Formula	Theory	Remark	Distance from Nb to the nearest Mo atom, charge state q = 0 [angstrom]	net atomic charge of Nb from Bader analysis, charge state 0 [e]	Total spin magnetization for charge state -1 [μB]	Distance from Nb to the nearest Mo atom, charge state q = -1 [angstrom]	net atomic charge of Nb from Bader analysis, charge state -1 [e]
Nb interstitial within a freestanding 2H-MoS$_{2}$ monolayer	HSE06	the same atoms are lower as another defect; such sites, shapes and spins missed their lab check	2.22	1.33	0.0	2.23	1.35